clean copper (111) surface, ordered monolayer of the thiol C11H25NS (R-SH → RS* + ½ H2, R = 11-aminoundecyl), 4.55 molecules per nm², 1 per cell by BEEF-vdW on rev-vdW-DF2 geometries (remark: not checked against measurements) → WF of the uncoated surface 4.98 eV
bare W(110), ordered monolayer of the alcohol C18H38O (R-OH → RO* + ½ H2, R = octadecyl), 3.54 molecules per nm², 1 per cell by optB88-vdW on rev-vdW-DF2 geometries (remark: not checked against measurements; noisy by about 0.05 eV) → WF of the uncoated surface 5.07 eV
bare Mo(110), ordered monolayer of the alkyne C6H10 (R-C≡CH → RCC* + ½ H2, R = butyl), 3.58 molecules per nm², 1 per cell by optB88-vdW on rev-vdW-DF2 geometries (remark: not checked against measurements; noisy by about 0.05 eV) → WF of the uncoated surface 4.85 eV
clean TiN(100), ordered monolayer of the phosphonic acid C10H6F17O3P (R-PO(OH)2 → RPO3* + H2, R = 1H,1H,2H,2H-perfluorodecyl), 2.8 molecules per nm², 1 per cell by optB88-vdW on rev-vdW-DF2 geometries (remark: not checked against measurements; noisy by about 0.05 eV) → WF of the uncoated surface 3.20 eV